| compound | symmetry | method | states at the Fermi level per eV per atom of its element (Ta 5d) | states at the Fermi level per eV per atom of its element (As 4s) | states at the Fermi level per eV per atom of its element (As 4p) |
|---|---|---|---|---|---|
| Ta₃As | #82 | r2SCAN | 0.58 | 0.007 | 0.055 |